Computed values

the reaction Rh(hfac)(CO)2(g) + 8/7 (CH3)3CNH2(g) → Rh(s) + 45/14 C2H2(g) + 8/7 HCN(g) + 4 CO(g) + 6 HF(g) (hfac: hexafluoroacetylacetonate) was studied in optB88-vdW//rev-vdW-DF2 (remark: this method missed its lab check, putting depositions too far uphill), where its electronic reaction energy equals 11.76 eV, its reaction free energy with each gas at 1 bar (200 °C) equals 1.73 eV, its reaction free energy with each gas at 1 bar (300 °C) equals -0.15 eV and its reaction free energy with each gas at 1 bar (400 °C) equals -2.03 eV. Within HSE06-D3//r2SCAN+rVV10, hexafluoroacetylacetone (enol) adsorbed on amorphous Al2O3 with 7.2 OH per nm² (molecularly adsorbed at 0.90 per nm²) (remark: not checked against measurements; one small patch, and a learned potential made the glass; the surface is metastable, as it has a lower form) is found to have an adsorption energy (negative if bound) of -1.20 eV. Within ωB97X-D3(BJ), gaseous SiMe(NH2)2⁻ (singlet, anion of: diamido(methyl)silicon) is found to have a Si-C distance of 1.937 Å, a Si-N distance (center to ligand) of 1.826 Å, a C-Si-N angle of 95 degrees and a N-Si-N angle of 106 degrees. Within rev-vdW-DF2, the reaction cyclo[CH2CH2CH2CHCH]* → cyclo[CH2CH2CHCHCH]* + H* on Si-terminated NbSi2(10-12) (remark: the barrier may be too low, as DFT didn't follow the whole path) is found to have a C-H distance in the transition state (breaking bond) of 1.70 Å, a magnitude of the transition state's imaginary frequency (rigid slab) of 652 cm-1, a net Bader charge on the adsorbate in the transition state of -0.94 e and a zero-point correction to the forward barrier of -0.16 eV. A C atom (in C5H9N2, which has no bond to the surface; bonded to H and 2 N) of reacted 1,3-dimethylimidazol-2-ylidene (turned into C5H9N2 (with H from the slab, with no bond to the surface)) on Ru(0001) slab with H adatoms in threefold fcc sites at full monolayer coverage (adsorbate coverage of 0.99 per nm²) was studied in r2SCAN ΔSCF on r2SCAN+rVV10 geometries (remark: not checked against measurements; other products may be lower; a charge-transfer final state, so the main line may lie higher), where its core-level C 1s binding-energy shift (relative to C bonded to 2 N in gaseous IMe, after adding the adsorbate-free surface's work function) equals 1.94 eV and its final-state (screening) part of the C 1s shift (relative to C bonded to 2 N in gaseous IMe, after adding the adsorbate-free surface's work function) equals -3.12 eV. electron-impact cracking of InCl₃(PH₃) gas to InCl₃⁺ + PH₃ + 2e⁻ was studied in PBE0-D3(BJ)//ωB97X-D3(BJ) (remark: not checked against measurements), where its thermochemical threshold energy at 0 K equals 11.56 eV. A C atom (in C3H9Si; bonded to 3 H and Si, and to W of the surface; one of 2 alike) of reacted SiHMe3 (split into C3H9Si (on W) and H (on W)) on bare W(110) slab (adsorbate coverage of 0.88 per nm²) was studied in RPBE ΔSCF on r2SCAN+rVV10 geometries (remark: its lab check passed, but had no case like this; other products may be lower), where its core-level C 1s binding energy (from the Fermi level, calibrated to one measured line) equals 283.92 eV. Within r2SCAN+rVV10, (111)-oriented bixbyite-phase In₂O₃ with HCl adsorbed on its previously bare surface at an areal density of 10.1 nm⁻² (1.78 nm² surface cell) (remark: a rebuilt layer, which a real surface needn't reach) is found to have a shift of the vacuum level from the unmodified surface (against the potential deep in the slab) of 2.06 eV.